First-principles data

formula  case  theory  remark  mean ICOHP per I-Ge bond, added I with 1 Ge neighbors [eV]  ICOBI_avg (I–Ge) for added I with 1 I–Ge bonds
originally adsorbate-free Ge(100) with buckled dimer rows in p(2×2) order, with 9.4 I nm⁻² added by adsorption  1.28 nm² surface cell  r2SCAN+rVV10  a rebuilt layer, which a real surface needn't reach; from a provisional projection  -4.69  0.91